At the r2SCAN+rVV10 level, the band of the rock of SiH2 bonded to Cl and Si (mixed with the motion of the slab's own bonds; one mode per cell) at the reacting site after the step SiH2Cl2(g) → SiH2Cl* + Cl* (at an adatom and the nearest rest atom (bare Si and bare Si)) on clean Si(111)-2×2 with adatoms (1.5 nm² cell) (remark: not checked against measurements; this method's intensities are noisy on Si and Ge, and weak ones by twofold or more; the product may have lower forms) shows an IR intensity per cell with the field normal to the surface of 0.1 km/mol.

According to r2SCAN+rVV10, the band of the O-H stretch of hydrogen-bonded OH bonded to Si (the 2nd highest in wavenumber of 3 such; one mode per cell) at the reacting site before the step O-H* + O-SiMe2(NMe2)* → (O)2SiMe2* + HNMe2 (earlier: SiMe2(NMe2)2 binds at O-H and loses NMe2 as HNMe2) on amorphous SiO₂ surface model (OH coverage = 4.1 nm⁻²) (1.5 nm² cell) (remark: not checked against measurements; one small patch, and a learned potential made the glass) has an IR intensity per cell with the field normal to the surface of 0.3 km/mol.